The (100) surface of SrInP (Pnma) (14.8 Å film) was studied in LDA, where its computed E$_{gap}$ equals 0.00 eV.
Within LDA, the (11-20) surface of CsYMnBr6 (P312) (10.5 Å film) is found to have a computed E$_{gap}$ of 1.92 eV.
Within PBEsol, the (100) surface of Rb4KF5 (I4/mmm) (5.9 Å film) is found to have a computed E$_{gap}$ of 4.20 eV.
cubic Eu$_2$RuH$_6$ (europium ruthenium hydride) (Fm$\bar{3}$m) was studied in PBEsol+SOC, where its computed E$_{gap}$ equals 0.00 eV.
Within LDA, the (110) surface of SrHN (I4mm) (10.6 Å film) is found to have a computed E$_{gap}$ of 1.00 eV.
Within rVV10, a 2D slab of monoclinic ordered InSbSe$_{1.5}$Te$_{1.5}$ (C2/m) (layer count 1) is found to have a computed E$_{gap}$ of 0.00 eV.
Within HISS, an orthorhombic Zr-Ir compound ZrIr(001) slab (Cmcm) (8.6-Å-thick slab) is found to have a computed E$_{gap}$ of 0.00 eV.
Within r²SCAN+rVV10, a 2D slab of monoclinic TaSn$_2$PtSe$_8$ (tantalum tin platinum selenide) (Pm) (layer count 1) is found to have a computed E$_{gap}$ of 0.00 eV.
Within MS-PBEl, the (100) surface of Ni5Cu6 (C2/m) (12.2 Å film) is found to have a computed E$_{gap}$ of 0.00 eV.
A 2D slab of hexagonal Ni$_3$GaTe$_2$ (nickel gallium telluride) (P6$_3$/mmc) (N = 4 layers) was studied in r²SCAN+D3(BJ), where its computed E$_{gap}$ equals 0.00 eV.
Within HSE06, a (001) slab of orthorhombic PbTe$_2$ (lead telluride) (Pnnm) (9.5-Å-thick slab) is found to have a computed E$_{gap}$ of 1.02 eV.
Within sX-LDA, monoclinic ordered Rb$_3$Ta$_{0.5}$Nb$_{0.5}$Se$_3$Te (Cm) is found to have a computed E$_{gap}$ of 2.14 eV.
Within HSE06, a tetragonal ordered Ta$_{0.5}$Nb$_{0.5}$Mo(110) slab (P4/mmm) (4.5-Å-thick slab) is found to have a computed E$_{gap}$ of 0.00 eV.
tetragonal TaVO$_5$ (tantalum vanadium oxide) (P4/n) was studied in HSE06, where its computed E$_{gap}$ equals 3.19 eV.
A (110) slab of monoclinic Li$_2$CaI$_4$ (lithium calcium iodide) (C2/m) (13.0-Å-thick slab) was studied in HSE06, where its computed E$_{gap}$ equals 4.95 eV.
The (10-10) surface of AcTlSe2 (R-3m) (13.0 Å film) was studied in BEEF-vdW, where its computed E$_{gap}$ equals 1.41 eV.
Within HSE06, monoclinic CdSnZnO$_3$ (cadmium tin zinc oxide) (P2$_1$/m) is found to have a computed E$_{gap}$ of 1.67 eV.
Within MS1, orthorhombic indium dibromide (InBr$_2$) (Pnna) is found to have a computed E$_{gap}$ of 2.96 eV.
Within OFR2, hexagonal Nb$_5$MoC$_6$ (niobium molybdenum carbide) (P$\bar{6}$2m) is found to have a computed E$_{gap}$ of 0.00 eV.
Within HSE06, the (001) surface of VAlF5 (Immm) (3.8 Å film) is found to have a computed E$_{gap}$ of 3.31 eV.
a tetragonal Ca-Sc-Ga compound CaSc$_4$Ga$_5$(101) slab (P4/mmm) (9.9-Å-thick slab) was studied in r²SCAN+D3(BJ)-ATM+SOC, where its computed E$_{gap}$ equals 0.00 eV.
Within HISS, a (110) slab of monoclinic Sr$_2$Sn$_3$O$_8$ (strontium tin oxide) (C2/m) (5.6-Å-thick slab) is found to have a computed E$_{gap}$ of 4.37 eV.
monoclinic In$_5$AlP$_2$As$_3$Sb (Pm) was studied in HSE06, where its computed E$_{gap}$ equals 0.47 eV.
Within PBEsol, a (001) slab of tetragonal ZrMnGe (zirconium manganese germanide) (I4/mmm) (13.5-Å-thick slab) is found to have a computed E$_{gap}$ of 0.00 eV.